DFT results

w-AlN, defect pair of Ga replacing Al and Hf replacing Al (GaAl–HfAl), charge 0, spin 1/2, about C1 symmetry, nucleus: Al with 4 N at 1.87 to 1.90 Å, 5.34 Å from the atom with the most spin; DD-PBE0 on HSE06 geometries; quadrupole coupling eQVzz/h of ²⁷Al: 2.32 MHz; net spin on the atom (in its Voronoi cell): 0.008 electrons
α-Al$_{2}$O$_{3}$, Au replacing Al (AuAl), charge 0, spin 1, about C3 symmetry, nucleus: Al with 6 O at 1.84 to 1.97 Å, 2.85 Å from the atom with the most spin, mean of 3 alike; DD-PBE0 on HSE06 geometries; quadrupole coupling eQVzz/h of ²⁷Al: -2.07 MHz; net spin on the atom (in its Voronoi cell): -0.004 electrons
A-La$_{2}$O$_{3}$, defect pair of Al replacing La and Ge replacing La (AlLa–GeLa), charge 0, spin 1/2, about C1 symmetry, nucleus: Al with 4 O at 1.77 to 1.86 Å, part of the defect, 3.21 Å from the atom with the most spin; PBEsol on HSE06 geometries (remark: this charge is never the stable one); quadrupole coupling eQVzz/h of ²⁷Al: 10.5 MHz; net spin on the atom (in its Voronoi cell): 0.005 electrons
β-Ga$_{2}$O$_{3}$ [C2/m, #12], defect pair of Al replacing Ga and Ca replacing Ga (AlGa–CaGa), charge +1, spin 1, on the Ga site with 6 O at a mean 2.00 Å and the Ga site with 6 O at a mean 2.00 Å, about C1 symmetry, nucleus: Al with 6 O at 1.88 to 1.96 Å, part of the defect, 5.24 Å from the atom with the most spin; r²SCAN on HSE06 geometries; quadrupole coupling eQVzz/h of ²⁷Al: 2.52 MHz; net spin on the atom (in its Voronoi cell): -0.007 electrons
alpha-quartz GeO$_{2}$, Al replacing Ge (AlGe), charge 0, spin 1/2, about C1 symmetry, nucleus: Al with 4 O at 1.70 to 1.87 Å, part of the defect, 1.87 Å from the atom with the most spin; HSE06 hybrid DFT (remark: HSE06, which gave the structure, may spread the hole too far); quadrupole coupling eQVzz/h of ²⁷Al: 15.5 MHz; field-gradient asymmetry η: 0.34; net spin on the atom (in its Voronoi cell): -0.012 electrons; net s spin on the atom (in its PAW sphere): -0.003 electrons; net p spin on the atom (in its PAW sphere): -0.007 electrons; net d spin on the atom (in its PAW sphere): -0.003 electrons
diamond (C), defect pair of Al at a substitutional site and N at a substitutional site (AlC–NC), charge +1, spin 1/2, about Cs symmetry, nucleus: Al with 1 N at 1.76 Å and 3 C at 1.76 to 1.80 Å, part of the defect, 1.79 Å from the atom with the most spin; HSE06 hybrid DFT (remark: probably depends on the cell's size); quadrupole coupling eQVzz/h of ²⁷Al: -17.2 MHz; field-gradient asymmetry η: 0.18; net spin on the atom (in its Voronoi cell): 0.051 electrons; net s spin on the atom (in its PAW sphere): -0.004 electrons; net p spin on the atom (in its PAW sphere): 0.051 electrons; net d spin on the atom (in its PAW sphere): 0.022 electrons